Calculated properties

* Hf3GeSi2O12 (C2/c), nickel interstitial: the study of a defect (r2SCAN, against HSE06's band edges) mid-gap defect formation energy in the most favourable chemical-potential limit 3.85 eV, E_f(Ni_i) at EF = E_VBM + Eg/2 with μ_Ni at its elemental value 3.78 eV
* BN (boron nitride) (F-43m), hydrogen interstitial: the study of a defect (r2SCAN, against HSE06's band edges) mid-gap defect formation energy in the most favourable chemical-potential limit 4.92 eV
* CuBe2InTe4 (I-42m), interstitial H: the study of a defect (r2SCAN, against HSE06's band edges) mid-gap defect formation energy in the most favourable chemical-potential limit 1.80 eV
* CdI2 (Ibam), Li on Cd's site: the study of a defect (r2SCAN+rVV10, against HSE06's band edges, with one trapped carrier's self-interaction removed) mid-gap defect formation energy in the most favourable chemical-potential limit 0.88 eV